DFT results

r2SCAN+rVV10 run on bare Al(111), band of the umbrella of CH3 bonded to Al (one mode per cell) at the reacting site after the step SiMe3* → SiMe2* + Me* (earlier: SiMe3(NMe2) dissociates at its bond to NMe2), 1.1 nm² cell (remark: not checked against measurements; the product may have lower forms) finished: absolute IR intensity A per cell (E-field perpendicular to the surface) = 3.7 km/mol
ωB97M-V/SMD//B3LYP-D4 run on aqueous cleavage of the In-O bond of In(OH)2(H2O)-OGa(OH)2(H2O) (a cluster model of an oxide of In, Ga, Zn or Sn, such as IGZO or ITO) by H2O2 (keeping its O-O bond), 3 extra explicit H2O, [etchant] = 1 M, incoming ligand coordinates to the metal first (remark: this method missed its lab check; includes the metal's uptake of water; the metal may hold too few waters; forms with a further bridge, which can be much lower, were left out) finished: electronic energy of the pre-reaction complex with respect to the separated reactants = -118.2 kJ/mol
PBE0-D3(BJ)//ωB97X-D3(BJ) run on gas-phase conversion of B(CH3)(NH2)2 to B(NH2)3 via protonolysis by NH3 with release of CH4 (remark: the same calculation in ωB97M-V missed its lab check on activation energies) finished: activation enthalpy at 298 K relative to the separated reactants on the singlet surface = 190.7 kJ/mol
RPBE run on tetragonal tin (Sn) (I41/amd, no. 141), A5-type structure, uniaxial tensile stress along [110], all other stress components zero (remark: the same calculation in r2SCAN missed its lab check) finished: ideal tensile strength (ITS, first local maximum in true stress) = 3.18 GPa